First-principles data

Within r2SCAN ΔSCF on r2SCAN+rVV10 geometries, a surface Ti atom (bonded to 5 O, and to C of the adsorbate; 0.7 Å below the adsorbate-free surface's top heavy atom; one of 2 alike) beside intact adsorbed MgCp2 on bare anatase TiO2(101) (coverage 0.86 per nm²) (remark: its lab check passed, but had no case like this; partly dissociated, with a bond stretched by over 18%; its calibration, in a metal, may not carry over; less sure, as electrons probably drifted into a level that the hole pulls down; less sure for a transition metal in a compound) is found to have a Ti 2p3/2 binding energy (referenced to the vacuum level of the adsorbate-free surface, calibrated to one measured line) of 462.93 eV.